{"formula": "low-density a-InGaZnO₄ containing one V_O, ρ = 5.24 g cm⁻³", "case": "168-atom sample no. 2", "xc": "HSE06 (relaxed in HSE06)", "remark": "a learned potential made the glass; not checked against measurements; the RPA puts such levels lower in energy", "(+2/0) charge transition level below the conduction band minimum, between the most stable site of each charge state [eV]": 0.14}